Simulation summary

Formula & Space group & System & Theory & Remark & Result \\
\hline
AlInP$_{2}$ & P$\bar{4}$m2 & diffusion of interstitial aluminum, ion charge: 3, path: the easiest that leads in all three directions & r2SCAN on a learned potential's paths & - & migration energy for three-dimensional diffusion 1.82 eV \\
sapphire (alumina) & - & copper interstitial defect ($\mathrm{Cu_{i}}$) & DFT (r2SCAN) & - & metastable (1+/0) charge transition level above the VBM 6.81 eV \\
O$_{12}$ReTm$_{6}$ (21$\bar{3}$4) & R$\bar{3}$ & terminated by O (out of O12ReTm6) over Tm6ReO11 (out of O12ReTm6) and O12ReTm6, from the bulk band edges & DFT (r2SCAN) & 4f levels left out & EA 3.76 eV \\
Ru$_{2}$Si$_{2}$Th & I4/mmm & strontium dissolved at low concentration & DFT (r2SCAN) & it replaces Th; with a chemical potential of -2.32 eV for the replaced atom & solution energy referenced to the solute's elemental chemical potential -0.86 eV \\
La$_{8}$Nb$_{7}$O$_{22}$ (010) & Ccc2 & terminated by a half-occupied layer of NbO$_{2}$ over La$_{2}$O$_{2}$ & DFT (r2SCAN) & - & Δz of surface O (positive away from the slab center) -0.01 Å; Δz of surface Nb (positive away from the slab center) -0.11 Å \\
calcite-type vanadium borate & - & neutral missing boron atom ($\mathrm{Va_{B}}$), at the B-rich extreme & r2SCAN+U & - & formation energy 4.89 eV \\
Mg$_{2}$N$_{3}$P (110) & Cmc2$_{1}$ & terminated by N over MgPN & DFT (r2SCAN) & - & calculated band gap energy at the crystal face 3.26 eV \\
magnesium oxide (MgO) & - & nickel–vacancy pair moving on the magnesium sublattice, q = -2, unpaired electrons: 2 & DFT (r2SCAN) & - & energy barrier for three-dimensional migration 2.03 eV; energy of the highest-lying transition state in which the impurity atom moves 2.03 eV \\
B$_{2}$Co$_{5}$P & I4/mcm & B_Co + Co_B antisite pair, charge: 0 & DFT (r2SCAN) & - & E$_{f}$ (close antisite pair) 2.80 eV \\
PdSr$_{2}$ (100) & Pnma & terminated by Sr over Sr & DFT (r2SCAN) & - & vacuum work function 2.62 eV \\
O$_{7}$P$_{2}$V (100) & P2$_{1}$ & terminated by O over O, from the bulk band edges & hybrid DFT (HSE06) & - & EA 6.67 eV \\
Mo$_{2}$O$_{11}$P$_{2}$ & Pnma & fluorine atom occupying an oxygen lattice site ($\mathrm{F_{O}}$), 4c site (0.05, 0.25, 0.08) & DD-RSH-CAM & - & (1+/0) charge transition level above the VBM 3.34 eV; (1+/0) charge transition level below the CBM 2.90 eV \\